At the transition-state theory on r²SCAN+rVV10 level, an isolated Al adatom on Au(111) under 3% biaxial compressive strain (remark: not checked against measurements; the prefactor is assumed, and may be tenfold off) shows a k_ex per path, adatom ↔ surface atom (T = 25 °C) of 3.2e+07 s⁻¹, a k_ex per path, adatom ↔ surface atom (T = 100 °C) of 3.3e+08 s⁻¹, a k_ex per path, adatom ↔ surface atom (T = 250 °C) of 4.8e+09 s⁻¹ and a k_ex per path, adatom ↔ surface atom (T = 400 °C) of 2.1e+10 s⁻¹.

At the transition-state theory on RPBE level, a single Co adatom on Bi-substituted Al(111) (Bi in 1/4 of the top layer) (remark: not checked against measurements; the adatom is metastable, as it's lower once it enters or rearranges the surface; the adatom is partly embedded, or the surface buckles under it; the added element's arrangement is assumed; the prefactor is assumed, and may be tenfold off; only a scale, as the barrier is under 3 kT) shows a k_ex per path, adatom ↔ surface atom (T = 250 °C) of 6.7e+11 s⁻¹ and a k_ex per path, adatom ↔ surface atom (T = 400 °C) of 1.6e+12 s⁻¹.

According to transition-state theory on r²SCAN+rVV10, a single Ru adatom on the Ta_0.75Sb_0.25 top layer of Ta(110) (remark: not checked against measurements; the adatom is metastable, as it's lower once it enters or rearranges the surface; probably depends on the cell's size; the added element's arrangement is assumed; the prefactor is assumed, and may be tenfold off) has a k_ex per path, adatom ↔ surface atom (T = 25 °C) of 7.2 s⁻¹, a k_ex per path, adatom ↔ surface atom (T = 100 °C) of 1500 s⁻¹, a k_ex per path, adatom ↔ surface atom (T = 250 °C) of 700000 s⁻¹ and a k_ex per path, adatom ↔ surface atom (T = 400 °C) of 2.1e+07 s⁻¹.